With DFT-PBEsol, we obtain for Co at the Σ19 (331)[1-10] symmetric tilt grain boundary in fcc Cu (0.9 solute atoms per nm²) (remark: the same calculation in r2SCAN missed its lab check; the solute's site lies off the boundary plane) a solute segregation energy from its most stable site in bulk Cu to the most favourable segregation site (negative for exothermic segregation) of 0.04 eV.